Al2TeSe (R3m) by rev-vdW-DF2 -> bulk modulus 26 GPa
MgMnO2 (#123) by PET-OMat-S (machine-learned potential) (remark: not the ground state) -> bulk modulus 143 GPa
AgAl2Se3I (#8) by MACE-MPA-0 (machine-learned potential) -> bulk modulus 30 GPa
Na3In2GaO6 (C2/m) by DFT (PBEsol) -> bulk modulus 102 GPa
ZnGa3Ge4 (#44) by PET-OMAD-S (machine-learned potential) (remark: doubtful: it relaxed to a cell whose proportions differ from the given one's by over 8%) -> bulk modulus 61 GPa
ScSb3Se2Te4 (#6) by SevenNet-0+D3(BJ) (machine-learned potential) -> bulk modulus 35 GPa
Nb3WB4 (Cm) by PET-OMat-S (machine-learned potential) -> bulk modulus 274 GPa
Ba2CuPdGe6 (#38) by DFT (PBEsol) -> bulk modulus 74 GPa
TiNb2C2 (#166) by DFT (PBEsol) -> bulk modulus 239 GPa
K2ThAu2Te4 (#12) by r2SCAN meta-GGA (remark: doubtful: the cell is unstable against strain in DFT) -> bulk modulus 16 GPa
CdHg2ZnTe3S (Cm) by Stillinger-Weber (force field) -> bulk modulus 50 GPa
LaHf2Cd3In6 (C2/m) by DFT (PBEsol) -> bulk modulus 78 GPa